Computed values

Ti<sub>2</sub>InN MAX phase by r²SCAN => ab-plane electron-phonon resistivity at 300 K 33.11 micro-ohm cm, phonon-limited electrical resistivity ρ<sub>c</sub> at 300 K 36.47 micro-ohm cm, EPC constant λ 0.454, average distance an electron travels between collisions at 300 K 6.436 nm
β-GaS [P63/mmc] by GW (G₀W₀@HSE06) => computed bandgap 2.96 eV [expt.: band gap = 2.5 eV]
Ga4NP2As [R3m], at 6 GPa by r²SCAN => lattice parameter along the a axis 3.668 Å, c-axis lattice parameter 36.10 Å, density 5.089 g/cm3, mean nearest-neighbor separation 2.186 Å, average distance from the Ga site to the atoms in its nearest-neighbour shell 2.248 Å
CaRu<sub>2</sub>GeP [I4mm] by PET-OMat-S (machine-learned potential) => arithmetic mean of the Voigt and Reuss shear moduli 68.35 GPa, Young's modulus E in the Hill approximation 170.3 GPa, elastic stiffness constant C<sub>11</sub> 235.1 GPa, elastic stiffness constant C<sub>12</sub> 78.59 GPa, elastic stiffness constant C<sub>13</sub> 65.33 GPa, elastic stiffness constant C<sub>33</sub> 146.3 GPa
VMn<sub>3</sub>Ge<sub>2</sub>C<sub>2</sub> [P3m1] by r2SCAN+rVV10 => electronic density of states near the Fermi level (within about 0.2 eV) 0.302 states/eV per atom, spin polarization P close to the Fermi level -50.20 %, largest single-site spin moment (m<sub>max</sub>) 2.348 μB
IrSi2 [P-62m] by HSE => ΔE<sub>f</sub> -0.29 eV per atom
Au-Pd-In compound AuPdIn<sub>2</sub> [Pm] by HSEsol (remark: doubtful) => mean carrier speed at the Fermi energy 9.697 10⁵ m/s
SnPbGe<sub>4</sub>S<sub>2</sub>Te<sub>4</sub> [Cm] by r²SCAN => min. optical phonon freq. at Γ (imag. as negative) 39.65 1/cm
chalcopyrite CdSnAs<sub>2</sub> [I-42d], (100)-plane biaxial strain: -1% by r²SCAN => c-axis lattice parameter 11.91 Å, density 5.624 g/cm3, mean nearest-neighbor separation 2.626 Å, shortest As–neighbor distance in the first coordination shell 2.617 Å, distance from As to its farthest first-shell neighbor 2.651 Å, strain along the (100) plane normal 1.123 % [expt.: unstrained CdSnAs2 (chalcopyrite, I-42d): a = 6.094, c = 11.918 Å (x-ray diffraction), density = 5.72 g/cm³]
NbMo<sub>3</sub>S<sub>2</sub>Se<sub>6</sub> [P3m1] by HSE06+D3(BJ) => electronic density of states near the Fermi level (within about 0.4 eV) 0.169 states/eV per atom
Ag-Y-Al compound AgYAl [P6<sub>3</sub>/mmc], using the MgYAl cell parameters by HSEsol+SOC => electronic density of states near the Fermi level (within about 0.2 eV) 0.578 states/eV per atom
MgCdSSe [P3m1], at 2 GPa by DFT-LDA => mean atomic volume 23.8 Å³ per atom
BaLuO<sub>6</sub>I [P312], biaxially strained by +3% in the (0001) plane, cell otherwise fixed by DD-r2SCANH+SOC => computed bandgap 5.66 eV
Fr2RbH3 [I4/mmm] by r²SCAN (remark: without LO-TO splitting) => highest Γ-point phonon frequency 634 1/cm
B20 NiSi [P2<sub>1</sub>3], uniaxial strain ε = +1.2% along [111] by PET-OMat-S (machine-learned potential) => ΔE vs. the undeformed cell 0.669 meV/atom, uniaxial tensile stress (negative in compression) 1.591 GPa
ScCo3B [Pm-3m] by HISS => net magnetization 1.01 μB/atom